| crystal | symmetry | theory | CIELAB lightness | a* coordinate in CIELAB color space | CIELAB b* | CIELAB chroma |
|---|---|---|---|---|---|---|
| HfZrB4 | P6/mmm | r2SCAN | 77 | 0.00 | 1 | 1 |
| MgMoRh6 | P4/mmm | r2SCAN | 88 | -2 | 0.00 | 2 |
| SrY₂Se₃ | No. 164 | r²SCAN+rVV10 | 66 | 16 | 53 | 55 |
| HfTiZn6 | P-6m2 | r2SCAN | 76 | 2 | 0.00 | 3 |
| SrRhSn₃ | No. 107 | r2SCAN | 76 | 0.00 | -2 | 2 |
| La₂PtZn₄Ga₃ | No. 115 | r2SCAN | 81 | -1 | 6 | 6 |
| Bi₂Cu₂InO₄S₂ | No. 139 | r²SCAN+rVV10 | 55 | -3 | 6 | 7 |
| YAu₄In | No. 123 | r2SCAN | 86 | -2 | 16 | 16 |
| CaSc₄Se₅ | No. 12 | r2SCAN | 57 | 26 | 36 | 45 |
| Ca₂NiAuN | No. 123 | r2SCAN | 77 | -3 | 8 | 8 |
| Mg8Cu2Au | C2/m | r2SCAN | 92 | 2 | 1 | 2 |
| rock-salt EuS | Fm-3m | r²SCAN+rVV10 | 44 | 1 | -2 | 2 |
| TbCr2Si2 | I4/mmm | r2SCAN | 77 | 3 | 9 | 9 |
| Ca2PtAu3Sn4 | P-4m2 | r2SCAN | 76 | 3 | 4 | 5 |
| Dy₄CoCd | No. 216 | r2SCAN | 79 | -1 | -5 | 5 |
| Sr₃Au₄In₄ | No. 71 | r2SCAN | 78 | 4 | -1 | 4 |